{"compound": "Hf2SnC MAX phase", "method": "r2SCAN", "clean-limit coherence length (r2SCAN) [nm]": 1623, "intrinsic London penetration depth calculated with r²SCAN [nm]": 44, "r2SCAN product λ⟨ω²⟩ of EPC constant and mean square phonon frequency [meV²]": 345, "ω_log (r2SCAN) [meV]": 17.8}
{"compound": "MgPt7", "space_group": "No. 225", "method": "r2SCAN", "clean-limit coherence length (r2SCAN) [nm]": 778, "intrinsic London penetration depth calculated with r²SCAN [nm]": 34, "r2SCAN product λ⟨ω²⟩ of EPC constant and mean square phonon frequency [meV²]": 77, "ω_log (r2SCAN) [meV]": 11.3}
{"compound": "Ti4GeN2", "space_group": "No. 63", "method": "r2SCAN", "clean-limit coherence length (r2SCAN) [nm]": 3042, "defect-free London length λ_L [nm]": 78, "r2SCAN product λ⟨ω²⟩ of EPC constant and mean square phonon frequency [meV²]": 497, "ω_log (r2SCAN) [meV]": 30.8}
{"compound": "Y2NiIn2Sn4", "space_group": "No. 65", "method": "r2SCAN", "clean-limit coherence length (r2SCAN) [nm]": 3030, "intrinsic London penetration depth calculated with r²SCAN [nm]": 52, "r2SCAN product λ⟨ω²⟩ of EPC constant and mean square phonon frequency [meV²]": 73, "ω_log (r2SCAN) [meV]": 11.7}
{"compound": "Zr5O2N5", "space_group": "C2/m", "method": "r2SCAN", "clean-limit coherence length (r2SCAN) [nm]": 856, "intrinsic London penetration depth calculated with r²SCAN [nm]": 83, "r2SCAN product λ⟨ω²⟩ of EPC constant and mean square phonon frequency [meV²]": 879, "ω_log (r2SCAN) [meV]": 34.4}